Q: What does GAM give for the (010) surface of RbLiCd3O4 (Cm) (5.5 Å film) (remark: doubtful: it includes the strain energy of another functional's geometry)?
A: The specific surface energy is 0.68 J/m^2.

Task: estimate the vdW-DF3-opt2 result for a (101̄0) slab of AgAlY (P6̄2m, hexagonal) (18.6 Å slab) (remark: doubtful: it includes the strain energy of another functional's geometry).
Answer: specific surface energy 1.44 J/m^2

Task: estimate the LDA result for a (110) slab of CuHfRhZn (F4̄3m, cubic) (10.9 Å slab) (remark: doubtful: it includes the strain energy of another functional's geometry).
Answer: specific surface energy 1.90 J/m^2

Task: estimate the r2SCAN result for a (001) slab of Co₂Ir (C2/m, monoclinic) (11.6 Å slab) (remark: doubtful: it includes the strain energy of another functional's geometry).
Answer: specific surface energy 2.34 J/m^2

Q: What does LDA give for the (001) surface of In2Se (Cmcm) (9.0 Å film) (remark: doubtful: it includes the strain energy of another functional's geometry)?
A: The specific surface energy is 0.38 J/m^2.

Task: estimate the PBEsol result for the (110) surface of Co3Cu (P4/mmm) (3.5 Å film).
Answer: specific surface energy 2.54 J/m^2

Q: What does HSE06 give for a (110) slab of Fe₄Hf₅Mo (P4/mmm, tetragonal) (6.6 Å slab) (remark: doubtful: it includes the strain energy of another functional's geometry)?
A: The specific surface energy is 1.67 J/m^2.

Task: estimate the LDA result for a (110) slab of α-iron (7.9 Å slab).
Answer: specific surface energy 3.19 J/m^2
In experiments on Fe (Im-3m), the mean surface energy is 2.1 J/m² (generally measured just below the melting point).